Computed values

Calculations on Ba$_{2}$MgIrO$_{6}$ (Fm-3m) (300 K) with DFT (r2SCAN) yield a lattice thermal conductivity of 8.2 W/mK, a monoisotopic lattice thermal conductivity of 8.2 W/mK, a lattice thermal conductivity of a polycrystal with 100 nm grains of 5.2 W/mK, a lattice contribution to the thermal diffusivity of 3.2 mm²/s, an isochoric heat capacity Cv of 2.53 MJ/(m³ K) and a heat-capacity-weighted anharmonic linewidth (% of frequency) of 1.5.

With HSE06+SOC, we obtain for valence-band holes in orthorhombic CsAgCl$_{2}$ a thermopower at 300 K for a doping level of 1e+18 cm⁻³ of 673 uV/K, a thermopower at 300 K for a doping level of 1e+19 cm⁻³ of 474 uV/K, a thermopower at 300 K for a doping level of 1e+20 cm⁻³ of 276 uV/K and a thermopower at 300 K for a doping level of 1e+21 cm⁻³ of 87 uV/K.